DFT results

Al12NbZr3 [P4mm, no. 99], neutral V_Zr defect (site 1 of 3), supercell size: 64 atoms, reference: pure elements; r²SCAN; energy of formation: 2.80 eV
B6Np [P4/mmm, no. 123], neutral V_Np defect, 28-atom host supercell, B-rich regime; BEEF-vdW (remark: doubtful: it includes the strain energy of another functional's geometry); energy of formation: 0.96 eV
Cr5Se2Te6 [C2/m, no. 12], neutral Te_Cr defect (next to 2 Se and 4 Te), supercell size: 26 atoms, reference: pure elements; GGA-PBEsol; energy of formation: 1.69 eV
Cr2MnO8W [Cmmm, no. 65], neutral V_Cr defect, supercell size: 24 atoms, reference: pure elements; HSE (remark: not the ground state; doubtful: it includes the strain energy of another functional's geometry); energy of formation: 8.60 eV
AlGeIr2Mn2Ti2 [P-4m2, no. 115], neutral V_Ge defect, supercell size: 32 atoms, reference: pure elements; GGA-PBEsol; energy of formation: 3.73 eV
ordered In0.75Ga0.125Al0.125N [Pm, no. 6], neutral V_In defect (site 4 of 6), supercell size: 32 atoms, reference: pure elements; r²SCAN; energy of formation: 6.27 eV
CoGa2Ti6 [P-62m, no. 189], neutral V_Ti defect (13-fold site), supercell size: 27 atoms, reference: pure elements; HSE (remark: doubtful: it includes the strain energy of another functional's geometry); energy of formation: 2.53 eV
CaIn2Bi [P4/mmm], neutral Ca vacancy, 32-atom cell, from the pure elements; MACE-MPA-0 (machine-learned potential); energy of formation: 1.87 eV
ordered Ga0.5Al0.5As0.5Sb0.5 [P-4m2, no. 115], neutral V_Ga defect, supercell size: 32 atoms, reference: pure elements; GGA-PBEsol; energy of formation: 2.46 eV
HfTiGe [P4/nmm], neutral Ti-on-Ge antisite, 24-atom cell, from the pure elements; HSE (remark: doubtful: it includes the strain energy of another functional's geometry); energy of formation: 3.79 eV
AuGaZr4 [P4/mcc, no. 124], neutral Au_Zr defect, supercell size: 24 atoms, reference: pure elements; r²SCAN; energy of formation: 0.12 eV
ordered RhNiAs0.5P0.5 [P4mm, no. 99], neutral Rh_As defect, supercell size: 24 atoms, reference: pure elements; HSE (remark: doubtful: it includes the strain energy of another functional's geometry); energy of formation: 3.94 eV
GeSi2 [Fmmm], neutral Ge vacancy (next to 2 Ge and 2 Si), 60-atom cell, Si-rich; PET-OMat-S (machine-learned potential); energy of formation: 2.88 eV
Ag6InGa8 [R-3], neutral In-on-Ga antisite (10-fold site), 30-atom cell, from the pure elements; GGA-PBEsol; energy of formation: 0.27 eV
HfMoN [P3m1, no. 156], neutral V_N defect, supercell size: 27 atoms, reference: pure elements; SCAN+rVV10 (remark: doubtful: it includes the strain energy of another functional's geometry); energy of formation: 3.05 eV
Na2CaSnBr6 [R3], neutral Na vacancy (site 1 of 2), 30-atom cell, from the pure elements; HSE (remark: doubtful: it includes the strain energy of another functional's geometry); energy of formation: 3.61 eV
Cl6InNiRb [P312, no. 149], neutral In_i defect, supercell size: 27 atoms, reference: pure elements; SCAN+rVV10 (remark: doubtful: it includes the strain energy of another functional's geometry); energy of formation: 1.17 eV
Ga2PdRu [Fm-3m, no. 225], neutral Ga_Ru defect, supercell size: 32 atoms, reference: pure elements; r²SCAN+SOC; energy of formation: 1.73 eV
NSn3Zr5 [P63/mcm, no. 193], neutral V_Zr defect (8-fold site), supercell size: 36 atoms, reference: pure elements; PET-OMat-S (machine-learned potential); energy of formation: 1.59 eV
MoS3SeV [P3m1, no. 156], neutral v_Mo defect (next to 6 S), supercell size: 36 atoms, reference: pure elements; r²SCAN+rVV10 (remark: doubtful: it includes the strain energy of another functional's geometry); energy of formation: 6.49 eV
AuPd15Sn4 [P4/mmm, no. 123], neutral V_Pd defect (site 1 of 6), supercell size: 40 atoms, reference: pure elements; r²SCAN; energy of formation: 1.14 eV
Bi2SbSr4 [I-42d, no. 122], neutral V_Bi defect, supercell size: 28 atoms, reference: pure elements; TM (remark: doubtful: it includes the strain energy of another functional's geometry); energy of formation: 0.80 eV
MgS2SeZn2 [Cm, no. 8], neutral V_Zn defect (next to 2 S and 2 Se), supercell size: 36 atoms, reference: pure elements; r²SCAN+rVV10; energy of formation: 4.41 eV
Au4Cu [I4/mmm], neutral Au vacancy (next to 8 Au and 4 Cu), 25-atom cell, Au-rich; r²SCAN; energy of formation: 0.85 eV
Cs2O7U2 [C2/m, no. 12], neutral V_O defect (3-fold site), supercell size: 33 atoms, reference: pure elements; MACE-MPA-0+D3(BJ) (machine-learned potential); energy of formation: 4.44 eV
V3W5 [P4/mmm, no. 123], neutral v_W defect (next to 5 V and 9 W), 32-atom host supercell, V-rich regime; r²SCAN+D3(BJ) (remark: doubtful: it includes the strain energy of another functional's geometry); energy of formation: 4.38 eV
In2ScZn [Cmcm, no. 63], neutral H_i defect, supercell size: 32 atoms, reference: pure elements; PET-OMat-S (machine-learned potential); energy of formation: 0.44 eV
Au3BiMg4 [R-3m, no. 166], neutral V_Au defect (7-fold site), supercell size: 32 atoms, reference: pure elements; HSE (remark: doubtful: it includes the strain energy of another functional's geometry); energy of formation: 0.78 eV
B2CoLaRu [I-4m2, no. 119], neutral Co_Ru defect, supercell size: 25 atoms, reference: pure elements; PET-OMat-S (machine-learned potential); energy of formation: 0.12 eV
Ge6Sn [R-3m, no. 166], neutral Ge_Sn defect, 42-atom host supercell, Ge-rich regime; LDA (remark: doubtful: it includes the strain energy of another functional's geometry); energy of formation: 0.28 eV
pašavaite (Pb2Pd3Te2), neutral V_Pd defect (9-fold site), supercell size: 28 atoms, reference: pure elements; r²SCAN+rVV10 (remark: doubtful: it includes the strain energy of another functional's geometry); energy of formation: 0.98 eV
TiTaCr4 [F-43m], neutral Ti vacancy, 24-atom cell, from the pure elements; HSE (remark: doubtful: it includes the strain energy of another functional's geometry); energy of formation: 5.82 eV